2×1-reconstructed Si(100) surface with each dimer atom capped by a single hydrogen atom, reaction Si-H* + Si(NMe2)4 → Si-Si(NMe2)3* + HNMe2 (ligand exchange on a hydrogen-ended surface), simulation cell of area 1.18 nm² by r2SCAN+rVV10 => ZPE correction to the pre-reaction adsorption energy 0.01 eV, zero-point vibrational energy (ZPVE) correction to the energy of reaction, from separated reactants to separated products 0.06 eV
ScF3(100) at its sixfold site, ligand transfer F* + Hacac → acac* + HF, which hands acac to a top Sc atom (originally bonded to 6 F), 1.62 nm² cell by r2SCAN+rVV10 => ZPE correction to the adsorption energy before reaction 0.03 eV, change in zero-point energy from the separated reactants to the separated products -0.09 eV
a-Al$_2$O$_3$ with 7.2 OH/nm², etch step HCl(g) → Cl (held as an anion, near the surface but with no covalent bond to it) + H (on 1 OH), with the surface's O-H formed, and O-H parted (HCl splitting its H-Cl bond, starting over Al and O), cell area 1.11 nm² by r2SCAN+rVV10 (remark: one patch of a glass that a learned potential made; the surface is metastable, as it has a lower form) => ZPE correction to the adsorption energy before reaction 0.06 eV, reaction ZPE change, ΔZPE_rxn (product minus separated reactants) 0.14 eV
α-cristobalite SiO2(101) with 4.9 single silanols per nm², reaction Ga-O-H* + Sn(NMe2)4 → Ga-O-Sn(NMe2)3* + HNMe2 (next cycle's ligand exchange; following O-H* + GaMe3 → O-GaMe2* + CH4 and then O-GaMe2* + H2O → O-GaMe(OH)* + CH4 and then O-GaMe(OH)* + H2O → O-Ga(OH)2* + CH4; the grafted Ga is bonded to one O and one OH of the surface), 1.63 nm² cell by r2SCAN+rVV10 (remark: includes a rearrangement of the surface; the starting surface has a lower form) => ZPE correction to the pre-reaction adsorption energy 0.07 eV